Calculated properties

| crystal | case | theory | remark | E_sub per O replaced by NH (referenced to the clean slab, NH3 consumed, H2O formed, negative if favored) [eV] |
|---|---|---|---|---|
| a free-standing (001) film of 6 cation layers cut from tetragonal (P42/nmc) ZrO2 | indexed on a 3.6 × 3.6 × 5.2 Å cell, with 1 × (O replaced by NH) on each face per 26 Å² cell | PBEsol on r2SCAN+rVV10 geometries | not checked against measurements; the bare film is only metastable | 1.031 |
| freestanding (101)-oriented HfO2 thin film 8 cation layers thick, cut from the ferroelectric orthorhombic Pca2_1 phase | P ∥ c, 3 × (O → NH) per face, 36 Å² cell | r2SCAN on r2SCAN+rVV10 geometries | not checked against measurements; includes the effect of the field from its faces' net charge; the bare film is only metastable; it may have no barrier to the lower form; only metastable | 0.938 |